First-principles data

## Nb3LiNa2O6 (Cm, monoclinic)
DFT (PBEsol) results
mean electronic relative permittivity: 8.045
long-wavelength refractive index (mean over directions): 2.836